Computed values

1. C18H18Br2N2O2 (space group P-1, no. 2): r²SCAN+D3(BJ)-ATM orientationally averaged effective hole mass (harmonic average) 3.836 m_e
2. C8H12S4 (space group P-1, no. 2), at 4.5 GPa: LDA orientationally averaged effective hole mass (harmonic average) 1.981 m_e
3. AgScTeS (space group I212121): r²SCAN (remark: doubtful) orientationally averaged effective hole mass (harmonic average) 1.481 m_e
4. KIF6 (space group R-3m, no. 166): r²SCAN (remark: doubtful) orientationally averaged effective hole mass (harmonic average) 3.958 m_e
5. Mg2BeS2Te (space group Cmc21, no. 36): GGA-PBEsol orientationally averaged effective hole mass (harmonic average) 0.592 m_e
6. In6WO12 (space group R-3, no. 148), on the lattice of Tl6WO12: GGA-PBEsol orientationally averaged effective hole mass (harmonic average) 4.348 m_e
7. SiS2 (space group I4/mcm, no. 140): PBEsol+D3(BJ) (remark: doubtful: it relaxed to a cell whose proportions differ from the given one's by over 8%) orientationally averaged effective hole mass (harmonic average) 1.387 m_e
8. BaSr3O3 (space group Ima2, no. 46): PBEsol+D3 (remark: doubtful) orientationally averaged effective hole mass (harmonic average) 1.143 m_e
9. Mn3Al3SiGe2 (space group Amm2): r²SCAN (remark: doubtful) orientationally averaged effective hole mass (harmonic average) 1.037 m_e
10. Li2BeSiTe4 (space group P1, no. 1), +1.5% biaxial strain in the (001) plane: PBEsol+D3 (remark: doubtful) orientationally averaged effective hole mass (harmonic average) 0.623 m_e
11. LiScO2 (space group R-3m, no. 166): PBEsol+U (remark: doubtful) orientationally averaged effective hole mass (harmonic average) 1.130 m_e
12. Sr4Sb2Se (space group I4/mmm): SCAN orientationally averaged effective hole mass (harmonic average) 0.332 m_e
13. InAl4P4As (space group I-4, no. 82): TASK orientationally averaged effective hole mass (harmonic average) 0.355 m_e
14. Au2In2S3Te (space group C2, no. 5): AM05 (remark: doubtful) orientationally averaged effective hole mass (harmonic average) 0.936 m_e
15. Sr10N4SeS3 (space group P1, no. 1), -3% biaxial strain in the (010) plane, other dimensions held: r²SCAN+D3(BJ) orientationally averaged effective hole mass (harmonic average) 1.847 m_e, ΔE vs. the undeformed cell 19.40 meV atom⁻¹, mean biaxial stress (tension positive) -4.386 GPa
16. AgSbS16F6 (space group C2/c, no. 15): LDA orientationally averaged effective hole mass (harmonic average) 2.425 m_e
17. Cd6OTe5 (space group P3m1, no. 156): r²SCAN orientationally averaged effective hole mass (harmonic average) 0.206 m_e
18. H2Ca2O3 (space group P-3m1, no. 164), +1.6% uniaxial strain along [11-20], other dimensions held: GLLB-SC (remark: doubtful) orientationally averaged effective hole mass (harmonic average) 2.140 m_e
19. LiGeP (space group R3m, no. 160): GGA-PBEsol (remark: doubtful: the gap is so narrow that the bands may be inverted) orientationally averaged effective hole mass (harmonic average) 0.436 m_e
20. TlNbOBr4 (space group C2, no. 5): LDA orientationally averaged effective hole mass (harmonic average) 0.562 m_e
21. ScNaSnS4 (space group Imma): r²SCAN orientationally averaged effective hole mass (harmonic average) 1.072 m_e
22. Ga5Al3Se7S (space group P3m1), at 1.5 GPa: rev-vdW-DF2 orientationally averaged effective hole mass (harmonic average) 0.298 m_e
23. C2H5N3O3 (space group Cc, no. 9), at 2 GPa: HSE06+D3(BJ) (remark: doubtful) orientationally averaged effective hole mass (harmonic average) 3.458 m_e
24. CaMgMo2N6 (space group P1, no. 1), +2% biaxial strain in the (010) plane: vdW-DF orientationally averaged effective hole mass (harmonic average) 0.949 m_e
25. SnSiO4 (space group P312, no. 149): r²SCAN orientationally averaged effective hole mass (harmonic average) 1.580 m_e
26. H4SnNCl3 (space group R3): GGA-PBEsol orientationally averaged effective hole mass (harmonic average) 0.260 m_e
27. SbIn3Se6 (space group P21/m, no. 11): GGA-PBEsol orientationally averaged effective hole mass (harmonic average) 1.630 m_e
28. Ge2SnS2Te (space group P3m1, no. 156): r²SCAN orientationally averaged effective hole mass (harmonic average) 0.364 m_e
29. C16H11BrO (space group P1, no. 1): LDA orientationally averaged effective hole mass (harmonic average) 2.510 m_e
30. SrCaY4O8 (space group F-43m, no. 216): GGA-PBEsol orientationally averaged effective hole mass (harmonic average) 1.555 m_e, VRH shear modulus G 44.12 GPa, Young's modulus (Voigt–Reuss–Hill average) 117.8 GPa, C11 157.7 GPa, C12 99.17 GPa
31. AuGaCl4 (space group I-4, no. 82): GGA-PBEsol (remark: doubtful) orientationally averaged effective hole mass (harmonic average) 4.362 m_e
32. AlAgMo2O8 (space group P-3m1, no. 164): GGA-PBEsol (remark: doubtful) orientationally averaged effective hole mass (harmonic average) 5.888 m_e